Simulation summary

amorphous phase of In-Ga-Zn-O with 1:1:4 cation stoichiometry, Ga atom (bonded to 4 O; 3.94 Å from the defect) at interstitial H (charge -1; as a hydroxyl; nearest metals Zn at 2.3 Å, Zn at 2.5 Å, Zn at 2.5 Å, Zn at 2.6 Å and Zn at 2.9 Å) by LAK on r2SCAN geometries (remark: such values missed their lab check; a learned potential made the glass; metals trap two of the electrons, and in HSE06 such forms are almost never as stable as charge +1; includes a lasting rearrangement of the glass) → quadrupole interaction constant C_Q of the ⁷¹Ga nucleus 19.5 MHz
amorphous gallium zinc oxide with an atomic Ga:Zn ratio of 1:2, Ga atom (bonded to 4 O at 1.81 to 1.88 Å), defect-free, quenched sample 5 by r2SCAN (remark: such values missed their lab check; a learned potential made the glass) → quadrupole interaction constant C_Q of the ⁷¹Ga nucleus -11.5 MHz, quadrupolar asymmetry parameter ηQ 0.89
amorphous-phase Ga2O3, Ga atom (bonded to 4 O; 2.94 Å from the defect) at interstitial H (charge -1; as a hydroxyl; nearest metals Ga at 2.4 Å, Ga at 2.5 Å, Ga at 2.7 Å, Ga at 2.7 Å and Ga at 2.8 Å) by LAK on r2SCAN geometries (remark: such values missed their lab check; a learned potential made the glass; metals trap two of the electrons; the sign means little, as η is near 1) → quadrupole interaction constant C_Q of the ⁷¹Ga nucleus 20.4 MHz
amorphous indium gallium oxide with an atomic In:Ga ratio of 1:1, Ga atom (bonded to 4 O; 3.53 Å from the defect) at an O vacancy holding one H (charge +1; as H on metal; the missing O was bonded to 1 In and 2 Ga; nearest metals Ga at 1.9 Å, In at 2.2 Å, Ga at 2.4 Å, Ga at 2.9 Å and Ga at 3.5 Å) by LAK on r2SCAN geometries (remark: such values missed their lab check; a learned potential made the glass) → quadrupole interaction constant C_Q of the ⁷¹Ga nucleus 14.9 MHz
amorphous Ga-Zn oxide (Ga:Zn = 2:1), Ga atom (bonded to 4 O at 1.80 to 1.87 Å), defect-free, quenched sample 3 by HSE06 on r2SCAN geometries (remark: such values missed their lab check; a learned potential made the glass) → quadrupole interaction constant C_Q of the ⁷¹Ga nucleus 17.9 MHz
amorphous phase of In-Ga-Zn-O with 1:2:1 cation stoichiometry, Ga atom (bonded to 5 O; 3.93 Å from the defect) at an O vacancy (charge +2; the missing O was bonded to 2 In, 1 Ga and 1 Zn; nearest metals Ga at 2.1 Å, In at 2.3 Å, Zn at 2.6 Å, In at 3.1 Å and Zn at 3.3 Å) by HSE06 on r2SCAN geometries (remark: such values missed their lab check; a learned potential made the glass) → quadrupole interaction constant C_Q of the ⁷¹Ga nucleus -28.9 MHz
amorphous phase of In-Ga-Zn-O with 1:4:1 cation stoichiometry, Ga atom (bonded to 4 O; 3.23 Å from the defect) at an O vacancy (charge +2; the missing O was bonded to 1 In and 2 Ga; nearest metals Ga at 2.6 Å, In at 2.6 Å, Ga at 2.8 Å, Ga at 3.0 Å and Ga at 3.2 Å) by HSE06 on r2SCAN geometries (remark: such values missed their lab check; a learned potential made the glass) → quadrupole interaction constant C_Q of the ⁷¹Ga nucleus -11.6 MHz
amorphous Ga-Zn oxide (Ga:Zn = 5:1), Ga atom (bonded to 4 O at 1.80 to 1.89 Å), defect-free, quenched sample 6 by HSE06 on r2SCAN geometries (remark: such values missed their lab check; a learned potential made the glass; the sign means little, as η is near 1) → quadrupole interaction constant C_Q of the ⁷¹Ga nucleus -16.1 MHz
amorphous indium gallium oxide with an atomic In:Ga ratio of 1:5, Ga atom (with a share of the trapped electrons; neighbours O at 1.87, 1.88 and 1.93 Å; nearest metal Ga at 2.41 Å; 3.5 Å from the defect) at interstitial H (charge -1; as a hydroxyl; nearest metals Ga at 2.3 Å, Ga at 2.5 Å, Ga at 2.6 Å, Ga at 2.7 Å and Ga at 2.9 Å) by HSE06 on r2SCAN geometries (remark: such values missed their lab check; a learned potential made the glass; metals trap two of the electrons, and in HSE06 such forms are almost never as stable as charge +1; includes a lasting rearrangement of the glass) → quadrupole interaction constant C_Q of the ⁷¹Ga nucleus -20.9 MHz, quadrupolar asymmetry parameter ηQ 0.64
amorphous In-Ga-Zn oxide (In:Ga:Zn = 2:1:2), Ga atom (neighbours O at 1.81, 1.84 and 1.93 Å; H at 1.60 Å; nearest metal Ga at 3.05 Å; 1.6 Å from the defect) at an O vacancy holding two H (charge +2; as one H on metal and a hydroxyl; the missing O was bonded to 1 In, 1 Ga and 1 Zn; nearest metals Ga at 1.7 Å, In at 2.3 Å, Zn at 2.4 Å, In at 3.3 Å and Zn at 3.4 Å) by r2SCAN (remark: such values missed their lab check; a learned potential made the glass) → quadrupole interaction constant C_Q of the ⁷¹Ga nucleus 23.2 MHz, quadrupolar asymmetry parameter ηQ 0.79
amorphous Ga-Zn oxide (Ga:Zn = 1:1), Ga atom (bonded to 4 O; 3.61 Å from the defect) at an O vacancy (charge +2; the missing O was bonded to 2 Ga and 1 Zn; nearest metals Ga at 2.0 Å, Ga at 2.1 Å, Zn at 2.5 Å, Ga at 3.3 Å and Ga at 3.4 Å) by r2SCAN (remark: such values missed their lab check; a learned potential made the glass) → quadrupole interaction constant C_Q of the ⁷¹Ga nucleus 22.3 MHz, quadrupolar asymmetry parameter ηQ 0.58
amorphous phase of In-Ga-Zn-O with 2:3:1 cation stoichiometry, Ga atom (bonded to 5 O at 1.87 to 2.12 Å), defect-free, quenched sample 4 by HSE06 on r2SCAN geometries (remark: such values missed their lab check; a learned potential made the glass) → quadrupole interaction constant C_Q of the ⁷¹Ga nucleus 12.9 MHz
amorphous phase of In-Ga-Zn-O with 1:3:6 cation stoichiometry, Ga atom (bonded to 4 O at 1.78 to 1.95 Å), defect-free, quenched sample 6 by HSE06 on r2SCAN geometries (remark: such values missed their lab check; a learned potential made the glass) → quadrupole interaction constant C_Q of the ⁷¹Ga nucleus -31.2 MHz
amorphous In-Ga oxide (In:Ga = 2:1), Ga atom (neighbours O at 1.82, 1.86, 1.86 and 1.90 Å; nearest metal Ga at 2.90 Å; 3.57 Å from the defect) at interstitial H (charge +1; as a hydroxyl; nearest metals In at 2.5 Å, Ga at 2.6 Å, In at 2.6 Å, Ga at 2.8 Å and In at 2.8 Å) by LAK on r2SCAN geometries (remark: such values missed their lab check; a learned potential made the glass) → quadrupole interaction constant C_Q of the ⁷¹Ga nucleus 16.8 MHz, quadrupolar asymmetry parameter ηQ 0.85
amorphous phase of In-Ga-Zn-O with 3:2:1 cation stoichiometry, Ga atom (bonded to 5 O at 1.84 to 2.19 Å), defect-free, quenched sample 7 by HSE06 on r2SCAN geometries (remark: such values missed their lab check; a learned potential made the glass; the sign means little, as η is near 1) → quadrupole interaction constant C_Q of the ⁷¹Ga nucleus -18.1 MHz
amorphous indium gallium oxide with an atomic In:Ga ratio of 1:2, Ga atom (bonded to 4 O; 3.30 Å from the defect) at an O vacancy holding one H (charge +1; as H on metal; the missing O was bonded to 1 In and 2 Ga; nearest metals Ga at 1.9 Å, In at 2.3 Å, Ga at 2.5 Å, Ga at 2.8 Å and Ga at 3.5 Å) by r2SCAN (remark: such values missed their lab check; a learned potential made the glass) → quadrupole interaction constant C_Q of the ⁷¹Ga nucleus 27.5 MHz, quadrupolar asymmetry parameter ηQ 0.45